{"compound": "GeBiTe3", "space_group": "P-31m", "method": "rMS-RPBEl", "harmonic mean of the directional hole effective masses [m₀]": 0.362}
{"compound": "KNa₂YBr₅Cl", "space_group": "P1, #1", "method": "DFT-HSE06", "remark": "doubtful", "harmonic mean of the directional hole effective masses [m₀]": 6.507}
{"compound": "SnGeSi₅C", "space_group": "I4̄, #82", "method": "DFT-r2SCAN", "harmonic mean of the directional hole effective masses [m₀]": 0.310, "isotropic shear modulus μ (Hill approximation) [GPa]": 74.33, "Young's modulus (Voigt–Reuss–Hill average) [GPa]": 179.8, "elastic stiffness constant C11 [GPa]": 179.2, "elastic stiffness constant C12 [GPa]": 64.57, "elastic stiffness constant C13 [GPa]": 68.58}
{"compound": "Mg₂TaN₃", "space_group": "C2/c, #15", "method": "vdW-DF-C09", "harmonic mean of the directional hole effective masses [m₀]": 0.591}
{"compound": "Hf₂Zr₃SSe₉", "space_group": "Cm, #8", "method": "rev-vdW-DF2", "remark": "doubtful: the gap is so narrow that the bands may be inverted", "harmonic mean of the directional hole effective masses [m₀]": 0.543}
{"compound": "LaZrSbO6", "space_group": "P312", "method": "r2SCAN+D3(BJ)-ATM", "remark": "doubtful", "harmonic mean of the directional hole effective masses [m₀]": 2.109}
{"compound": "In2ZrCl6", "space_group": "C2/m", "method": "DFT-PBEsol", "remark": "doubtful", "harmonic mean of the directional hole effective masses [m₀]": 0.901}
{"compound": "Cs₃BiTe₃", "space_group": "R3m, #160", "method": "TASK", "harmonic mean of the directional hole effective masses [m₀]": 1.609}
{"compound": "Ba2Sr3Nb4O15", "space_group": "P3m1", "method": "DFT-r2SCAN", "harmonic mean of the directional hole effective masses [m₀]": 1.488}
{"compound": "Sr₄Mg₂BiP₃", "space_group": "Cm, #8", "method": "DFT (LDA)", "harmonic mean of the directional hole effective masses [m₀]": 0.281}
{"compound": "CaSe₂O₅", "space_group": "C2/c, #15", "method": "DFT-r2SCAN", "remark": "doubtful", "harmonic mean of the directional hole effective masses [m₀]": 2.945}
{"compound": "Li₂CaBr₄", "space_group": "C2/m, #12", "method": "LAK", "remark": "doubtful", "harmonic mean of the directional hole effective masses [m₀]": 1.223}
{"compound": "Ca₂ZnO₃", "space_group": "Cmc2₁, #36", "method": "DFT (LDA)", "remark": "doubtful", "harmonic mean of the directional hole effective masses [m₀]": 2.075}
{"compound": "RbK₃Te₂Br₈I₄", "space_group": "Pm, #6", "method": "DFT-PBEsol", "harmonic mean of the directional hole effective masses [m₀]": 1.039, "ΔE_mix vs. C2/m K₂TeBr₄I₂ and C2/m Rb₂TeBr₄I₂ [meV atom⁻¹]": 0.821}
{"compound": "Ba₃Sr₃ZrO₈", "space_group": "C2/m, #12", "method": "DFT-r2SCAN", "harmonic mean of the directional hole effective masses [m₀]": 0.912, "isotropic shear modulus μ (Hill approximation) [GPa]": 47.69, "Young's modulus (Voigt–Reuss–Hill average) [GPa]": 120.6, "polycrystalline Poisson's ratio ν (Hill average)": 0.264, "longitudinal wave velocity of the polycrystalline aggregate [km s⁻¹]": 5.378, "polycrystalline transverse sound velocity [km s⁻¹]": 3.044}
{"compound": "Ag₃TaSSe₃", "space_group": "R3m, #160", "method": "DFT-HSE06", "harmonic mean of the directional hole effective masses [m₀]": 0.670}
{"compound": "Ag₂BiSbF₈", "space_group": "I4/mmm, #139", "method": "DFT-PBEsol", "remark": "doubtful", "harmonic mean of the directional hole effective masses [m₀]": 4.973}
{"compound": "Rb₅H₃Cl₂", "space_group": "C2/m, #12", "method": "vdW-DF-cx", "remark": "doubtful", "harmonic mean of the directional hole effective masses [m₀]": 3.175}
{"compound": "Al₂BPAs₂", "space_group": "P3m1, #156", "method": "r2SCAN-L", "harmonic mean of the directional hole effective masses [m₀]": 0.271}
{"compound": "CuSbS₃", "space_group": "C2/m, #12", "method": "DFT-r2SCAN", "remark": "doubtful", "harmonic mean of the directional hole effective masses [m₀]": 0.380}
{"compound": "BaSb₂B₂O₇", "space_group": "R32, #155", "method": "DFT-PBEsol", "harmonic mean of the directional hole effective masses [m₀]": 1.037, "isotropic shear modulus μ (Hill approximation) [GPa]": 19.35, "Young's modulus (Voigt–Reuss–Hill average) [GPa]": 53.83, "elastic stiffness constant C11 [GPa]": 152.6, "elastic stiffness constant C12 [GPa]": 87.57, "elastic stiffness constant C13 [GPa]": 49.53}
{"compound": "Hf₄ZrSSe₉", "space_group": "Cm, #8", "method": "rev-vdW-DF2", "harmonic mean of the directional hole effective masses [m₀]": 0.542, "ΔE_mix vs. Cm Hf₅SSe₉ and Cm Zr₅SSe₉ [meV atom⁻¹]": 1.426}
{"compound": "La₃NOS₂", "space_group": "C2/m, #12", "method": "N12", "remark": "doubtful", "harmonic mean of the directional hole effective masses [m₀]": 4.234}
{"compound": "GaCl", "space_group": "C2/m, #12", "system": "sheet, 4 ML", "method": "r2SCAN+D3(BJ)", "harmonic mean of the directional hole effective masses [m₀]": 0.113}